amorphous SiO₂ with 4.1 Si-CH₃ groups/nm², Sn atom (in a molecule with no bond to the surface; bonded to 4 N) of intact adsorbed Sn(NMe2)4, coverage 0.69 per nm² by r²SCAN ΔSCF on r²SCAN+rVV10 geometries (remark: not checked against measurements; one small patch, and a learned potential made the glass) -> core-level Sn 3d5/2 binding-energy shift (relative to Sn bonded to 4 N in gaseous Sn(NMe2)4) -0.58 eV, initial-state part of the Sn 3d5/2 shift (relative to Sn bonded to 4 N in gaseous Sn(NMe2)4) -0.03 eV, final-state (screening) part of the Sn 3d5/2 shift (relative to Sn bonded to 4 N in gaseous Sn(NMe2)4) -0.55 eV